Calculated properties

HgPbSn$_2$Te$_4$ (space group P2/m) | BEEF-vdW | average DOS within approximately ±0.2 eV of the Fermi level: 0.338 states/eV per atom